Simulation summary

compound & symmetry & system & measured & theory & remark & result \\
\hline
BeWO$_{4}$ & I$\bar{4}$ & - & - & r2SCAN+rVV10 & - & mean atomic volume 17.9 Å³ per atom \\
Cs$_{2}$Gd$_{5}$Au$_{2}$As$_{5}$ & I4/mmm & - & - & r2SCAN & the magnetic order is undecided & maximum on-site magnetic moment 7.04 μ_B; magnetization 0.00 T; absolute spin polarisation at the Fermi level 0.00 %; energy by which FM order is favored over the best competing order -5 meV per magnetic atom \\
Ac3Cu4Si4 & Immm & - & - & r2SCAN & - & modulus of rigidity (G) 52 GPa; Young's modulus 129 GPa \\
Cd$_{14}$SnTe$_{16}$ & P$\bar{4}$2m & Cu$_{i}$ center & - & r2SCAN+rVV10 & - & effective volume of one added copper atom 13.5 Å^3; change in total magnetic moment of the cell on adding one Cu atom 0.00 μ_B \\
Zr$_{2}$O$_{3}$ & P4$_{2}$/nmc & - & - & r2SCAN & - & mean atomic volume 11.3 Å³ per atom \\
AgRu(SO$_{4}$)$_{2}$ & C2/m & - & - & HSE06 & - & calculated band gap 2.39 eV \\
Ca3Sn2As2Se2 & R-3m & - & - & r2SCAN+rVV10 & - & ρ 4.65 g/cm3; ΔE vs. competing phases 19 meV atom⁻¹; atomisation energy per atom 4.16 eV atom⁻¹ \\
(100)-oriented SrCu$_{2}$O$_{2}$ surface & I4$_{1}$/amd & - & - & r2SCAN & - & surface energy σ 0.74 J m⁻² \\
W$_{2}$Ge & P4/mmm & - & - & r2SCAN & - & mean atomic volume 15.5 Å³ per atom \\
Sn$_{3}$Sb$_{2}$Te$_{3}$ & Pmn2$_{1}$ & - & - & r2SCAN+rVV10 & - & E$_{form}$ -0.20 eV atom⁻¹ \\
CoS2 & Pnnm & - & CoS2 (cattierite, Pa-3): density 4.8 g/cm³ & r2SCAN+rVV10 & - & ρ 4.77 g/cm3; atomisation energy per atom 4.20 eV atom⁻¹; DOS(E$_{F}$) 0.31 per eV per atom \\
RbInO$_{2}$ & Pbca & carriers: electrons & - & HSE06 & - & effective mass m* of electrons along the axis of smallest mass from the HSE06 hybrid functional 0.37 mₑ; maximum eigenvalue of the electron effective mass tensor at the HSE06 level 0.37 mₑ; assured electron DOS mass m$_{de}$ calculated with the HSE06 hybrid functional 0.36 mₑ; N$_{v}$*K* (electrons, HSE06) 1; assured electron complexity factor (HSE06) 1; minimum vertical separation between the two lowest conduction bands near the CBM (HSE06) 0.59 eV \\
Pd2AuAl & P4/mmm & (110) surface & - & r2SCAN & - & surface energy σ 1.37 J m⁻² \\
TiVO4 & Cmmm & - & - & r2SCAN & - & mean atomic volume 10.1 Å³ per atom \\
La$_{2}$CrO$_{6}$ & C2/c & - & - & r2SCAN & - & ρ 5.51 g/cm3; ΔE vs. competing phases -91 meV atom⁻¹; atomisation energy per atom 6.19 eV atom⁻¹ \\
(0001)-oriented Co$_{2}$OsAl$_{3}$ surface & P$\bar{3}$m1 & - & - & r2SCAN & - & surface energy σ 2.53 J m⁻² \\